tetragonal SrTiO3 (I4/mcm), vacancy of Sr next to interstitial H, charge -1, Cs symmetry, atom: the defect's H, with 1 O as neighbours by DFT (r2SCAN) (remark: the perfect host has unstable modes in r2SCAN) → H···A distance (A = nearest acceptor faced by O–H, here O) 2.57 Å, O···O separation in the O–H···O contact with the nearest acceptor that the bond faces 2.75 Å, donor–hydrogen–acceptor angle for O–H and the nearest acceptor it faces (O) 90 degrees